## missing Si atom near the SiO2/4H-SiC(11-20) interface, 0.7 Å into the 4H-SiC from interface 2, at a site bonded to 3 C + 1 O
HISS results
remark: one site in one model; the defect moves or rebonds away from this site; includes a wider rearrangement of the stack; its rebonding leaves an atom further out short of a bond; the same calculation in HSE06 missed its lab check
(+1/-1) charge transition level above the VBM of 4H-SiC: 2.65 eV
(-1/-2) charge transition level above the VBM of 4H-SiC: 3.13 eV